Compound	Symmetry	Theory	Remark	Hole mass (harmonic mean over directions) [m_e]
AgZnInS3	Cm	r2SCAN	doubtful	1.078
NaIn2GaF6	Fm-3m	optB88-vdW	-	1.970
In2NbVO8	P2	rMGGAC	doubtful	1.392
Sc2OSeF2	R-3m	r2SCAN	-	0.679
K2ZrWO6	Fm-3m	HSE06	doubtful	1.493
NaAu2AlF6	R-3	r2SCAN+rVV10	doubtful	4.559
BaBTe3	P1	mBEEF	-	1.376
ordered Cs0.5Rb0.5InO	Cm	r2SCAN	-	1.089
Sc2H2IBr3	P3m1	TASK	-	1.052
ZrPtO4	I41md	r2SCAN	-	1.581
RbNaZnS2	C2/c	PBEsol+D3(BJ)	-	1.147
NaCsSeO4	I-4	PBEsol	doubtful	6.325